Calculated properties

Q: What does r²SCAN give for Heusler Pd2MnSb in Fm-3m?
A: The formation energy is -0.45 eV per atom.

Task: estimate the r²SCAN result for WFe6Al5 in Cmmm.
Answer: formation energy -0.14 eV per atom

Task: estimate the r²SCAN result for MgPtO2 in Cmmm.
Answer: formation energy -1.67 eV per atom

Q: What does r2SCAN+rVV10 give for Pr2Bi in I4/mmm?
A: The formation energy is -0.87 eV per atom.

Task: estimate the r²SCAN result for Ba2GdTaO6 in Fm-3m.
Answer: formation energy -3.42 eV per atom

Task: estimate the r²SCAN result for MoCo5Ga4 in P4/mmm.
Answer: formation energy -0.13 eV per atom

Task: estimate the r²SCAN result for Sc2Zr5In in Amm2.
Answer: formation energy -0.09 eV per atom

Task: estimate the r²SCAN result for Rh2PdInB in P4/mmm.
Answer: formation energy -0.45 eV per atom